Crystal	Symmetry	Case	Method	Remark	Result	observed
AgCaP	P6̄2m	Caᵢ defect, at the chemical potential limit most favorable to the defect	r²SCAN with HSE06 band edges	further charges may be stable	formation energy at the VBM for charge state +2 4.16 eV; formation energy at the VBM for charge state +1 4.29 eV; formation energy at the VBM for charge state 0 4.44 eV	-
β-BrNZr	-	Gd_Zr defect, at the chemical potential limit most favorable to the defect	r²SCAN+rVV10 with HSE06 band edges	-	formation energy at the VBM for charge state +1 2.02 eV; formation energy at the VBM for charge state 0 1.92 eV; formation energy at the VBM for charge state -1 2.04 eV	-
BaSrPdO3	C2/m	-	HSE06+SOC	-	intrinsic conductivity normalised by the relaxation time τ at 900 K 0.00011 ×10¹⁸ per Ω m s	-
NiPt₂V	I4/mmm	-	r2SCAN meta-GGA	-	principal EFG component Vzz at the V site 0.25 ×10²¹ V/m²; V NQCC (absolute value) 0.314 MHz; highest nuclear quadrupole resonance frequency of vanadium 0.066 MHz	-
AuFeNb₂	P4/mmm	-	r2SCAN meta-GGA	-	Nb quadrupolar asymmetry parameter ηQ 0.23	-
InLaS₃	Pnma	-	r²SCAN+SOC	The undoped crystal's own electrons and holes change the coefficient by 10 μV/K or more up to 10¹⁸ per cm³ at 900 K, and the second set's often at heavier doping and lower temperature too. Those values hang on the gap, and on giving electrons and holes the same relaxation time. r2SCAN usually makes a gap too narrow. HSE06 gives these bands a gap of 1.79 eV	a-axis Seebeck coefficient αa (undoped, T = 600 K) 74 μV/K; Seebeck coefficient along b at zero doping and T = 600 K -481 μV/K; Seebeck coefficient along c at zero doping and T = 600 K -1092 μV/K	-
Mn₂O₆Sr	P3̄1m	-	r2SCAN meta-GGA	-	spin stiffness D 239 meV Å²; exchange stiffness parameter 3.4 pJ/m	-
Ca₂MgO₆Rh	C2/m	-	r²SCAN+SOC	-	orbital contribution to the Rh magnetic moment with spins oriented along [−0.07 1 0.47] 0.009 Bohr magnetons; orbital contribution to the Rh magnetic moment with spins oriented along [0.43 −0.26 1] 0.011 Bohr magnetons	-
AgBi₂O₈Ru	Cmmm	-	r2SCAN meta-GGA	-	rms displacement u_rms of Ru along [100] at T = 298 K 0.062 Å; rms displacement of Ru along the b axis at 298 K 0.071 Å; square root of the c-axis mean-square displacement (MSD) of Ru at 298 K 0.057 Å; rms displacement u_rms of O along [100] at T = 298 K 0.101 Å; rms displacement of O along the b axis at 298 K 0.104 Å; square root of the c-axis mean-square displacement (MSD) of O at 298 K 0.080 Å	-
IrK₂O₁₂Ta₃	R3̄m	-	r2SCAN meta-GGA	-	Ir NQCC (absolute value) 309 MHz; highest nuclear quadrupole resonance frequency of iridium 154 MHz	-
γ-BrCu	F4̄3m	at the r2SCAN geometry	G0W0 from r²SCAN, plus r²SCAN's shift by spin-orbit coupling	-	calculated band-gap energy 2.43 eV	band gap = 2.94 eV (cubic, 293 K)
Bi₂CuZr₆	P6̄2m	neutral V_Bi defect, Bi-rich limit	r2SCAN meta-GGA	-	defect formation energy (no ionic relaxation) 4.13 eV	-